First-principles data

At the r2SCAN+rVV10 level, amorphous TiO2-La2O3-Al2O3 (24.3 mol% La2O3 and 18.6 mol% Al2O3, balance TiO2) (remark: a learned potential made the glass) shows a mean Z*_Al of 2.96 e, a mean Z*_La of 4.25 e, a mean Z*_O of -2.35 e and a mean Z*_Ti of 4.44 e.
At the r2SCAN+rVV10 level, amorphous In2O3-SnO2-Al2O3 (37.4 mol% SnO2 and 8.9 mol% Al2O3, balance In2O3) (remark: a learned potential made the glass; this method failed its lab check; its conductivities tend to be low) shows a k_AF (T = 100 K) of 0.424 W/(m K), a k_AF (T = 150 K) of 0.561 W/(m K), a k_AF (T = 200 K) of 0.658 W/(m K), a k_AF (T = 250 K) of 0.725 W/(m K), a k_AF (T = 400 K) of 0.828 W/(m K) and a k_AF (T = 500 K) of 0.859 W/(m K).